Q: What does scalar-relativistic Hartree-Fock give for a pair of neutral Na and Lu atoms in vacuum (lowest electronic state found, spin-unrestricted) (remark: unlike r2SCAN's)?
A: The net number of unpaired spins (1.3 Å apart) is 2.

Task: estimate the scalar-relativistic r2SCAN result for a pair of neutral P and Cd atoms in vacuum (lowest electronic state found, spin-unrestricted).
Answer: net number of unpaired spins (2 Å apart) 1, net number of unpaired spins (2.2 Å apart) 3, net number of unpaired spins (2.4 Å apart) 3 and net number of unpaired spins (2.6 Å apart) 3

Task: estimate the scalar-relativistic r2SCAN result for a pair of neutral Sb and Pt atoms in vacuum (lowest electronic state found, spin-unrestricted).
Answer: net number of unpaired spins (1.6 Å apart) 1, net number of unpaired spins (1.8 Å apart) 1, net number of unpaired spins (2 Å apart) 1 and net number of unpaired spins (2.2 Å apart) 1

Q: What does scalar-relativistic ωB97M-V give for a pair of neutral Rh and Pt atoms in vacuum (lowest electronic state found, spin-unrestricted) (remark: unlike r2SCAN's)?
A: The net number of unpaired spins (0.6 Å apart) is 1 and the net number of unpaired spins (1.3 Å apart) is 1.

Q: What does scalar-relativistic Hartree-Fock give for a pair of neutral Mn and Sn atoms in vacuum (lowest electronic state found, spin-unrestricted) (remark: unlike r2SCAN's)?
A: The net number of unpaired spins (0.9 Å apart) is 5, the net number of unpaired spins (1.1 Å apart) is 5, the net number of unpaired spins (1.2 Å apart) is 1, the net number of unpaired spins (1.3 Å apart) is 7, the net number of unpaired spins (1.4 Å apart) is 5 and the net number of unpaired spins (1.6 Å apart) is 3.

Task: estimate the scalar-relativistic r2SCAN result for a pair of neutral Cr and Rh atoms in vacuum (lowest electronic state found, spin-unrestricted).
Answer: net number of unpaired spins (0.25 Å apart) 1, net number of unpaired spins (0.3 Å apart) 1, net number of unpaired spins (0.35 Å apart) 1, net number of unpaired spins (0.4 Å apart) 1, net number of unpaired spins (0.45 Å apart) 1 and net number of unpaired spins (0.5 Å apart) 1

Q: What does scalar-relativistic PBE0 give for a pair of neutral O and Sb atoms in vacuum (lowest electronic state found, spin-unrestricted) (remark: unlike r2SCAN's)?
A: The net number of unpaired spins (0.4 Å apart) is 1 and the net number of unpaired spins (1 Å apart) is 1.

Task: estimate the scalar-relativistic CCSD(T) result for a pair of neutral As and Ru atoms in vacuum (lowest electronic state found, spin-unrestricted) (remark: unlike r2SCAN's).
Answer: net number of unpaired spins (0.8 Å apart) 1, net number of unpaired spins (1 Å apart) 1 and net number of unpaired spins (2 Å apart) 1

Q: What does scalar-relativistic r2SCAN give for a pair of neutral Be and Xe atoms in vacuum (lowest electronic state found, spin-unrestricted)?
A: The net number of unpaired spins (0.125 Å apart) is 2, the net number of unpaired spins (0.15 Å apart) is 2, the net number of unpaired spins (0.2 Å apart) is 2, the net number of unpaired spins (0.25 Å apart) is 2, the net number of unpaired spins (0.3 Å apart) is 2 and the net number of unpaired spins (0.35 Å apart) is 2.

Task: estimate the scalar-relativistic r2SCAN result for an isolated pair of neutral He and Cd atoms (lowest electronic state found, spin-unrestricted).
Answer: net number of unpaired spins (0.3 Å apart) 2, net number of unpaired spins (0.35 Å apart) 0.00, net number of unpaired spins (0.4 Å apart) 0.00, net number of unpaired spins (0.45 Å apart) 0.00, net number of unpaired spins (0.5 Å apart) 0.00 and net number of unpaired spins (0.6 Å apart) 0.00

Task: estimate the scalar-relativistic MP2 result for a pair of neutral Cu and Ru atoms in vacuum (lowest electronic state found, spin-unrestricted) (remark: less sure, as one determinant describes the pair poorly; unlike r2SCAN's).
Answer: net number of unpaired spins (1 Å apart) 3

Task: estimate the scalar-relativistic r2SCAN result for a pair of neutral N and As atoms in vacuum (lowest electronic state found, spin-unrestricted).
Answer: net number of unpaired spins (0.125 Å apart) 2, net number of unpaired spins (0.15 Å apart) 2, net number of unpaired spins (0.2 Å apart) 2, net number of unpaired spins (0.25 Å apart) 2, net number of unpaired spins (0.3 Å apart) 2 and net number of unpaired spins (0.35 Å apart) 0.00

Task: estimate the scalar-relativistic r2SCAN result for a pair of neutral F and Te atoms in vacuum (lowest electronic state found, spin-unrestricted).
Answer: net number of unpaired spins (0.5 Å apart) 1, net number of unpaired spins (0.6 Å apart) 1, net number of unpaired spins (0.7 Å apart) 1, net number of unpaired spins (0.8 Å apart) 1, net number of unpaired spins (0.9 Å apart) 1 and net number of unpaired spins (1 Å apart) 1

Task: estimate the scalar-relativistic MP2 result for a pair of neutral V and Se atoms in vacuum (lowest electronic state found, spin-unrestricted) (remark: unlike r2SCAN's).
Answer: net number of unpaired spins (1 Å apart) 1 and net number of unpaired spins (1.5 Å apart) 1

Q: What does scalar-relativistic r2SCAN give for a pair of neutral Kr and Os atoms in vacuum (lowest electronic state found, spin-unrestricted)?
A: The net number of unpaired spins (1.4 Å apart) is 2, the net number of unpaired spins (1.5 Å apart) is 2, the net number of unpaired spins (1.6 Å apart) is 2, the net number of unpaired spins (1.8 Å apart) is 2, the net number of unpaired spins (2 Å apart) is 2 and the net number of unpaired spins (2.2 Å apart) is 4.

Q: What does scalar-relativistic MP2 give for a pair of neutral N and Ta atoms in vacuum (lowest electronic state found, spin-unrestricted) (remark: unlike r2SCAN's)?
A: The net number of unpaired spins (0.5 Å apart) is 0.00 and the net number of unpaired spins (1.2 Å apart) is 0.00.

Q: What does scalar-relativistic r2SCAN give for a pair of neutral Ag and Cd atoms in vacuum (lowest electronic state found, spin-unrestricted)?
A: The net number of unpaired spins (0.35 Å apart) is 5, the net number of unpaired spins (0.4 Å apart) is 3, the net number of unpaired spins (0.45 Å apart) is 3, the net number of unpaired spins (0.5 Å apart) is 7, the net number of unpaired spins (0.6 Å apart) is 1 and the net number of unpaired spins (0.7 Å apart) is 1.

Task: estimate the scalar-relativistic r2SCAN result for an isolated pair of neutral Mo and Tl atoms (lowest electronic state found, spin-unrestricted).
Answer: net number of unpaired spins (2.6 Å apart) 5

Q: What does scalar-relativistic PBE0 give for a pair of neutral He and Zr atoms in vacuum (lowest electronic state found, spin-unrestricted) (remark: unlike r2SCAN's)?
A: The net number of unpaired spins (0.2 Å apart) is 4, the net number of unpaired spins (0.6 Å apart) is 2, the net number of unpaired spins (1.1 Å apart) is 2, the net number of unpaired spins (1.2 Å apart) is 2 and the net number of unpaired spins (1.3 Å apart) is 2.

Task: estimate the scalar-relativistic r2SCAN result for an isolated pair of neutral Ne and Ta atoms (lowest electronic state found, spin-unrestricted).
Answer: net number of unpaired spins (0.25 Å apart) 1, net number of unpaired spins (0.3 Å apart) 1, net number of unpaired spins (0.35 Å apart) 1, net number of unpaired spins (0.4 Å apart) 1, net number of unpaired spins (0.45 Å apart) 1 and net number of unpaired spins (0.5 Å apart) 1

Task: estimate the scalar-relativistic r2SCAN result for a pair of neutral V and La atoms in vacuum (lowest electronic state found, spin-unrestricted).
Answer: net number of unpaired spins (0.7 Å apart) 0.00, net number of unpaired spins (0.9 Å apart) 0.00, net number of unpaired spins (1 Å apart) 0.00, net number of unpaired spins (1.1 Å apart) 0.00, net number of unpaired spins (1.2 Å apart) 2 and net number of unpaired spins (2 Å apart) 2

Q: What does scalar-relativistic ωB97M-V give for an isolated pair of neutral O and As atoms (lowest electronic state found, spin-unrestricted) (remark: unlike r2SCAN's)?
A: The net number of unpaired spins (0.2 Å apart) is 1.

Q: What does scalar-relativistic ωB97M-V give for a pair of neutral Ni and Sn atoms in vacuum (lowest electronic state found, spin-unrestricted) (remark: unlike r2SCAN's)?
A: The net number of unpaired spins (0.35 Å apart) is 0.00 and the net number of unpaired spins (2.2 Å apart) is 2.

Task: estimate the scalar-relativistic MP2 result for a pair of neutral Mg and Sb atoms in vacuum (lowest electronic state found, spin-unrestricted) (remark: unlike r2SCAN's).
Answer: net number of unpaired spins (0.3 Å apart) 1